We ran DFT (r2SCAN) on CuCr₅ [Cmmm] and found that its ρ is 7.864 g/cc, its mean nearest-neighbour distance is 2.431 Å, its lattice parameter a is 3.973 Å, its unit-cell parameter b is 11.87 Å, its unit cell dimension c is 2.896 Å and its average distance from the Cr site to its first coordination shell is 2.596 Å. We ran DFT (r2SCAN) on V5TaIr2 [P-4m2] and found that its ρ is 12.08 g/cc, its mean nearest-neighbour distance is 2.477 Å, its lattice parameter a is 4.811 Å, its unit cell dimension c is 4.872 Å and its average distance from the V site to its 14 nearest neighbors is 2.806 Å. We ran DFT (r2SCAN) on CuCdPt₂ [P4/mmm] and found that its ρ is 15.50 g/cc, its mean nearest-neighbour distance is 2.673 Å, its lattice parameter a is 2.895 Å, its unit cell dimension c is 7.235 Å and its average distance from the Cu site to its 12 nearest neighbors is 2.706 Å. When SnHgCuAuS₄ [I-4] is calculated with DFT (r2SCAN), the ρ is 6.467 g/cc, the mean nearest-neighbour distance is 2.372 Å, the lattice parameter a is 5.728 Å, the unit cell dimension c is 11.08 Å and the average distance from the Au site to its 4 nearest neighbors is 2.512 Å. When Rb2MgSiO4 [I-42m] is calculated with hybrid DFT (HSE06), the ρ is 3.712 g/cc, the mean nearest-neighbour distance is 1.988 Å, the lattice parameter a is 6.820 Å, the unit cell dimension c is 5.527 Å and the average distance from the O site to its first coordination shell is 1.662 Å. When Sr₇BaSi₁₆ [Pm] is calculated with DFT (r2SCAN), the ρ is 3.141 g/cc, the mean nearest-neighbour distance is 2.686 Å, the lattice parameter a is 8.681 Å, the unit-cell parameter b is 6.517 Å, the unit cell dimension c is 11.21 Å and the angle between the a and c axes of the conventional cell is 90.10 °. When AlCuAg₂ [P4/mmm] is calculated with DFT (r2SCAN), the ρ is 8.403 g/cc and the mean interatomic distance between silver and its 12 nearest neighbouring atoms is 2.781 Å. We ran DFT (r2SCAN) on Mg4SiGeO8 [F-43m] and found that its ρ is 3.988 g/cc, its mean nearest-neighbour distance is 1.812 Å, its lattice parameter a is 8.157 Å and its average distance from the Mg site to its 6 nearest neighbors is 2.066 Å. When ZnRh₂TiLa [I-4m2] is calculated with DFT (r2SCAN), the ρ is 8.028 g/cc, the mean nearest-neighbour distance is 2.671 Å, the lattice parameter a is 4.049 Å, the unit cell dimension c is 11.56 Å and the average distance from the Rh site to its 5 nearest neighbors is 2.575 Å. When PB₃O₆ [C2] is calculated with DFT (r2SCAN), the ρ is 2.578 g/cc, the mean nearest-neighbour distance is 1.389 Å, the unit cell dimension c is 6.252 Å, the angle between the a and c axes of the conventional cell is 106.8 ° and the average distance from the P site to its 6 nearest neighbors is 2.179 Å. When Sn₃S₂Te [P-3m1] is calculated with DFT (r2SCAN), the ρ is 5.632 g/cc, the mean nearest-neighbour distance is 2.964 Å, the lattice parameter a is 4.250 Å, the unit cell dimension c is 10.33 Å and the average distance from the Sn site to its 6 nearest neighbors is 3.000 Å. When Zn₄CdO₅ [R3m] is calculated with DFT (r2SCAN), the ρ is 5.988 g/cc, the mean nearest-neighbour distance is 1.980 Å, the lattice parameter a is 3.274 Å, the unit cell dimension c is 40.68 Å and the average distance from the O site to its 4 nearest neighbors is 2.018 Å. When SnTiTe₄ [P222₁] is calculated with DFT (r2SCAN), the ρ is 5.949 g/cc, the mean nearest-neighbour distance is 2.802 Å, the lattice parameter a is 6.999 Å, the unit-cell parameter b is 8.591 Å, the unit cell dimension c is 6.286 Å and the average distance from the Te site to its 2 nearest neighbors is 2.795 Å. When Sc3Tl2InS6 [C2/m] is calculated with DFT (r2SCAN), the ρ is 5.099 g/cc, the mean nearest-neighbour distance is 2.743 Å, the lattice parameter a is 6.552 Å, the unit-cell parameter b is 11.35 Å, the unit cell dimension c is 7.767 Å and the angle between the a and c axes of the conventional cell is 106.3 °. When Pb₂TaCGe₂ [I-4m2] is calculated with DFT (PBEsol), the ρ is 9.369 g/cc, the mean nearest-neighbour distance is 2.412 Å, the lattice parameter a is 3.408 Å, the unit cell dimension c is 22.96 Å and the average distance from the Ta site to its 4 nearest neighbors is 2.580 Å. We ran DFT (r2SCAN) on BeCd₂SeTe₂ [Imm2] and found that its ρ is 5.508 g/cc, its mean nearest-neighbour distance is 2.588 Å, its lattice parameter a is 4.244 Å, its unit-cell parameter b is 4.298 Å, its unit cell dimension c is 18.77 Å and its average distance from the Be site to its 4 nearest neighbors is 2.447 Å. We ran DFT (r2SCAN) on Ba6AlGaO10 [I-42m] and found that its ρ is 5.847 g/cc, its mean nearest-neighbour distance is 2.203 Å, its lattice parameter a is 7.224 Å, its unit cell dimension c is 11.76 Å, its mean interatomic distance between aluminum and its 4 nearest neighbouring atoms is 1.766 Å and its mean interatomic distance between gallium and its 4 nearest neighbouring atoms is 1.845 Å. When InCu₂Pt [P4/mmm] is calculated with DFT (r2SCAN), the ρ is 12.40 g/cc, the mean nearest-neighbour distance is 2.733 Å, the lattice parameter a is 3.919 Å, the unit cell dimension c is 3.810 Å and the average distance from the Pt site to its 12 nearest neighbors is 2.746 Å. When SnHfPb₂O₆ [Imm2] is calculated with DFT (r2SCAN), the ρ is 8.923 g/cc, the mean nearest-neighbour distance is 2.120 Å, the lattice parameter a is 5.478 Å, the unit-cell parameter b is 5.486 Å, the unit cell dimension c is 10.00 Å and the average distance from the Sn site to its 6 nearest neighbors is 2.084 Å. When LiSbS₂ [Pnma] is calculated with r2SCAN+D3(BJ), the ρ is 3.685 g/cc, the mean nearest-neighbour distance is 2.421 Å, the lattice parameter a is 5.951 Å, the unit-cell parameter b is 3.859 Å, the unit cell dimension c is 15.14 Å and the average distance from the Li site to its 4 nearest neighbors is 2.435 Å. We ran DFT (r2SCAN) on SiGe₅ [Imm2] and found that its ρ is 4.854 g/cc, its mean nearest-neighbour distance is 2.420 Å, its lattice parameter a is 3.982 Å, its unit-cell parameter b is 11.94 Å, its unit cell dimension c is 5.630 Å and its average distance from the Si site to its 4 nearest neighbors is 2.408 Å. We ran DFT (r2SCAN) on SnAg₄Au [C2/m] and found that its ρ is 11.29 g/cc, its mean nearest-neighbour distance is 2.888 Å, its lattice parameter a is 9.328 Å, its unit-cell parameter b is 4.284 Å, its unit cell dimension c is 5.855 Å and its angle between the a and c axes of the conventional cell is 110.1 °. We ran DFT (PBEsol) on Ga₃AlFe₂O₈ [R-3m] (remark: not the ground state) and found that its ρ is 5.501 g/cc, its mean nearest-neighbour distance is 1.956 Å, its lattice parameter a is 5.899 Å, its unit cell dimension c is 14.30 Å and its average distance from the Fe site to its 4 nearest neighbors is 1.979 Å. When AlIn₂AgF₆ [Fm-3m] is calculated with hybrid DFT (HSE06), the ρ is 5.037 g/cc, the mean nearest-neighbour distance is 2.131 Å, the lattice parameter a is 8.577 Å and the average distance from the In site to its 12 nearest neighbors is 3.050 Å. When Ir₂LiGe₂ [I4/mmm] is calculated with DFT (PBEsol), the ρ is 10.55 g/cc, the mean nearest-neighbour distance is 2.567 Å, the lattice parameter a is 4.088 Å, the unit cell dimension c is 10.11 Å and the average distance from the Li site to its 16 nearest neighbors is 3.195 Å. When Mg2HgO3 [Pmmm] is calculated with DFT (r2SCAN), the ρ is 7.217 g/cc, the mean nearest-neighbour distance is 2.176 Å, the lattice parameter a is 3.141 Å, the unit-cell parameter b is 4.485 Å, the unit cell dimension c is 9.706 Å and the average distance from the Hg site to its 6 nearest neighbors is 2.324 Å. When TaRuIrRh [Pmmm] is calculated with DFT (r2SCAN), the ρ is 16.45 g/cc, the mean nearest-neighbour distance is 2.736 Å, the lattice parameter a is 3.865 Å, the unit-cell parameter b is 3.873 Å, the unit cell dimension c is 3.892 Å and the average distance from the Rh site to its 12 nearest neighbors is 2.741 Å. When Hf₃GeO₈ [I-42m] is calculated with DFT (r2SCAN), the ρ is 9.425 g/cc, the mean nearest-neighbour distance is 1.937 Å, the lattice parameter a is 4.984 Å, the unit cell dimension c is 10.44 Å and the mean interatomic distance between hafnium and its 4 nearest neighbouring atoms is 2.078 Å. We ran DFT (r2SCAN) on Ni₂AlCu₃ [P3m1] and found that its ρ is 8.001 g/cc, its mean nearest-neighbour distance is 2.481 Å, its lattice parameter a is 2.578 Å, its unit cell dimension c is 12.08 Å and its average distance from the Cu site to its 12 nearest neighbors is 2.556 Å. When LiRbI₂ [Cmcm] is calculated with DFT (r2SCAN), the ρ is 3.579 g/cc, the mean nearest-neighbour distance is 3.003 Å, the lattice parameter a is 4.734 Å, the unit-cell parameter b is 16.23 Å, the unit cell dimension c is 8.365 Å and the average distance from the I site to its 2 nearest neighbors is 2.773 Å. We ran DFT (r2SCAN) on CoGeSi [F-43m] and found that its ρ is 6.556 g/cc, its mean nearest-neighbour distance is 2.359 Å, its lattice parameter a is 5.448 Å and its average distance from the Ge site to its 4 nearest neighbors is 2.359 Å. When SnMgAsP [I2₁2₁2₁] is calculated with DFT (r2SCAN), the ρ is 3.932 g/cc, the mean nearest-neighbour distance is 2.557 Å, the lattice parameter a is 5.955 Å, the unit-cell parameter b is 6.027 Å, the unit cell dimension c is 11.72 Å and the average distance from the Sn site to its 4 nearest neighbors is 2.570 Å.